Calculated properties

Calculations on Y substituting for Sc in ScBiO4 (space group Cmmm) (1 in 4) with PET-OMat-S+D3(BJ) (machine-learned potential) yield an energy of substitution of -0.10 eV.
With SevenNet-0 (machine-learned potential), we obtain for As substituting for Pb (6-fold site) in Pb3O4 (space group P42/mbc) (1 in 12) an energy of substitution of -1.22 eV.
With PET-MAD-S 1.6 (machine-learned potential), we obtain for a Cd-on-Cu substitution in Pt2CuS4 (space group P2/m, #10) (substituted fraction x = 1/4) an energy of substitution of -0.40 eV.
Calculations on a Ba-on-La substitution in Mg9LaY2 (space group R-3m, #166) (substituted fraction x = 1/4) with AM05 (remark: doubtful: it includes the strain energy of another functional's geometry) yield an energy of substitution of -0.08 eV.
With HSE06, we obtain for an Ag-on-Pt substitution (next to 8 Cu and 4 Pt) in Pt5PdCu6 (space group P2/m, #10) (substituted fraction x = 1/10) (remark: doubtful: it includes the strain energy of another functional's geometry) an energy of substitution of 0.32 eV.
Calculations on an Au-on-Hf substitution in B1 HfN (substituted fraction x = 1/27) with BLYP (remark: doubtful: it includes the strain energy of another functional's geometry) yield an energy of substitution of 5.70 eV.
Calculations on a Pd-on-Rh substitution (4-fold site) in YRh6Si4 (space group P-6m2, #187) (substituted fraction x = 1/18) with optB88-vdW (remark: doubtful: it includes the strain energy of another functional's geometry) yield an energy of substitution of 0.15 eV.
Calculations on a Bi-on-Mg substitution in Mg2AgInS4 (space group I-42m, #121) (substituted fraction x = 1/10) with AM05 (remark: doubtful: it includes the strain energy of another functional's geometry) yield an energy of substitution of 3.94 eV.